First-principles data

compound	symmetry	system	functional	remark	result
BaAg$_{2}$SnSe$_{2}$S$_{2}$	C2, #5	-	r2SCAN+rVV10	without LO-TO splitting	highest zone-center phonon frequency 344 cm-1
ZnTiNb$_{2}$O$_{8}$	P2, #3	for T = 300 K	r2SCAN	-	frequency below which heat is carried in 100 nm grains (50%) 83 cm-1; frequency below which heat is carried in 100 nm grains (90%) 276 cm-1
Bi$_{2}$Ge$_{2}$Te$_{5}$	R3m, #160	for T = 300 K	r2SCAN+rVV10	-	cubic forces at classical thermal displacements percent of harmonic 21; four phonon percent of heat carrying phonons scattering 10; tunnelling percent of conductivity 6
V$_{3}$AlC$_{2}$	P6$_{3}$/mmc, #194	-	r2SCAN	-	resistivity at 300 K (a) 18 μΩ cm; resistivity at 300 K (c) 57 μΩ cm